Ti3GeN4O2 (P1) was studied in DFT (PBEsol) (remark: doubtful), where its effective mass of electrons equals 2.32 m_0. Within GLLB-SC, SnSi2Ge3 (I-4m2) is found to have an effective mass of electrons of 0.21 m_0. BaSrZrTiO6 (F-43m) was studied in WC, where its effective mass of electrons equals 0.58 m_0. BiSbSe2I2 (P2_1/m) was studied in PBE+D4, where its effective mass of electrons equals 0.28 m_0. Within PBE+D3(BJ), Sn4SeS7 (P3m1) is found to have an effective mass of electrons of 0.39 m_0. Ba6SiGeO10 (I-42m) was studied in vdW-DF, where its effective mass of electrons equals 0.60 m_0. A two-dimensional crystal of tetradymite-type Bi2Te2Se (layer number N = 1) was studied in DFT (r2SCAN), where its effective mass of electrons equals 0.11 m_0. Hf3ZrSSe7 (Cm) was studied in PBE+D3(BJ) (remark: doubtful: the gap is so narrow that the bands may be inverted), where its effective mass of electrons equals 0.41 m_0. TaNb5O15 (P1) was studied in DFT (PBEsol) (remark: doubtful), where its effective mass of electrons equals 1.97 m_0. A two-dimensional crystal of WMo3S8 (Cm) (N = 2 layers) was studied in r2SCAN+D3(BJ), where its effective mass of electrons equals 0.42 m_0. Within DFT (PBE), K4Ag2NbVS8 (F222) is found to have an effective mass of electrons of 3.74 m_0. Sn2SSe (P2_1/m) was studied in DFT (LDA), where its effective mass of electrons equals 0.18 m_0. Cs2Tl2Cl3F3 (R3m) was studied in DFT (PBE), where its effective mass of electrons equals 0.66 m_0. Within DFT (PBE), CsKAgInCl6 (F-43m) is found to have an effective mass of electrons of 0.27 m_0. La6YLuO12 (R-3) was studied in DFT (PBE), where its effective mass of electrons equals 0.59 m_0. GeBi2Se2Te2 (R3m) was studied in rev-vdW-DF2 (remark: doubtful: the gap is so narrow that the bands may be inverted), where its effective mass of electrons equals 0.10 m_0. PtS2 (P-3m1) was studied in r2SCAN+rVV10 (remark: doubtful: it relaxed to a cell whose proportions differ from the given one's by over 8%), where its effective mass of electrons equals 0.34 m_0. AlInO3 (R3c) was studied in WC, where its effective mass of electrons equals 0.27 m_0. Within GLLB-SC, Mg2Zn2SSeTe2 (Pm) is found to have an effective mass of electrons of 0.21 m_0. Al2B4P5N (C222) was studied in RPBE (remark: doubtful), where its effective mass of electrons equals 0.35 m_0. Zn4TiSiO8 (F-43m) was studied in r2SCAN+rVV10, where its effective mass of electrons equals 0.34 m_0. Within DFT (PBEsol), In2AlGaO6 (R3) is found to have an effective mass of electrons of 0.23 m_0. Within DFT (PBEsol), Ba3TiMoO8 (R3m) (remark: doubtful) is found to have an effective mass of electrons of 3.61 m_0. SnGeSi2O8 (P1) was studied in PW91, where its effective mass of electrons equals 0.68 m_0.